DFT results

CsCu2Sc3Te6 in C2/m / HSE06 with spin–orbit coupling / undoped conductivity over relaxation time (best conducting, 300 K) 0.00034 ×10¹⁸ per Ω m s / undoped conductivity over relaxation time (best conducting, 600 K) 0.094 ×10¹⁸ per Ω m s / undoped conductivity over relaxation time (best conducting, 900 K) 0.76 ×10¹⁸ per Ω m s / undoped conductivity over relaxation time (second, 300 K) 0.00023 ×10¹⁸ per Ω m s / undoped conductivity over relaxation time (second, 600 K) 0.061 ×10¹⁸ per Ω m s / undoped conductivity over relaxation time (second, 900 K) 0.48 ×10¹⁸ per Ω m s
BaMg4Si3 in P4/mmm / HSE06 with spin–orbit coupling / undoped Seebeck coefficient with scattering by density of states (300 K) -26 μV/K / undoped Seebeck coefficient with scattering by density of states (600 K) -56 μV/K / undoped Seebeck coefficient with scattering by density of states (900 K) -58 μV/K
β-strontium uranate / DFT-r2SCAN / rms displacement along one axis at 0 K (Sr) 0.043 Å / rms displacement along one axis at 0 K (U) 0.026 Å / rms displacement along one axis at 0 K (O) 0.064 Å
matlockite-type bismuth oxychloride / r2SCAN+rVV10 / nearest neighbours (Bi–O) 2.31 Å / nearest neighbours (Bi–Cl) 3.05 Å